| crystal | space group | case | functional | remark | surface energy [J/m2] |
|---|---|---|---|---|---|
| Mg₃Zr₄ | No. 139 | (101) surface, film 9.1 angstroms in thickness | r2SCAN meta-GGA | - | 1.56 |
| Nb₃Si₂ | No. 127 | (100) surface, film 16.8 angstroms in thickness | PET-OMAD-S (machine-learned potential) | - | 2.57 |
| lead hafnate | No. 11 | (010) surface, film 8.6 angstroms in thickness | DFT (PBEsol) | - | 0.84 |
| Ta₃V₃Rh₂ | No. 155 | (101̄0) surface, film 6.0 angstroms in thickness | r2SCAN+SOC | doubtful: it includes the strain energy of another functional's geometry | 3.00 |
| TcP₃ | No. 62 | (010) surface, film 6.1 angstroms in thickness | HSE06 hybrid DFT | doubtful: it includes the strain energy of another functional's geometry | 1.73 |
| RhCu4Al5 | P4/m | (110) surface, 13.9 Å film | DFT (PBEsol) | - | 1.71 |
| Ti2TaC2N | P-3m1 | (10-10) surface, 10.6 Å film | WC | doubtful: it includes the strain energy of another functional's geometry | 3.84 |
| Sc₃RuGa₂Al₃ | No. 189 | (101̄0) surface, film 17.2 angstroms in thickness | r2SCAN meta-GGA | - | 1.67 |
| Hf₂Zr₃Rh₃ | No. 71 | (100) surface, film 5.1 angstroms in thickness | HSE06 hybrid DFT | doubtful: it includes the strain energy of another functional's geometry | 2.17 |
| LaZnPO | P4/nmm | (101) surface, 10.9 Å film | HSE06 hybrid DFT | - | 0.83 |
| Sc2MnRh3 | Cmmm | (010) surface, 6.6 Å film | r2SCAN meta-GGA | doubtful: it includes the strain energy of another functional's geometry | 1.90 |
| CoCuIn₃ | No. 156 | (112̄0) surface, film 8.8 angstroms in thickness | DFT-LDA | doubtful: it includes the strain energy of another functional's geometry | 1.26 |
| Sc₃PdO | No. 63 | (110) surface, film 12.7 angstroms in thickness | optPBE-vdW | doubtful: it includes the strain energy of another functional's geometry | 1.43 |
| MgCd4Se5 | Cm | (010) surface, 6.4 Å film | PET-OMat-S+D3(BJ) (machine-learned potential) | - | 0.51 |
| Ca2ScSbO6 | P21/c | (010) surface, 8.5 Å film | HSE06 hybrid DFT | - | 1.42 |
| Mg₄ZrAg₅ | No. 123 | (110) surface, film 9.0 angstroms in thickness | r2SCAN+SOC | doubtful: it includes the strain energy of another functional's geometry | 1.08 |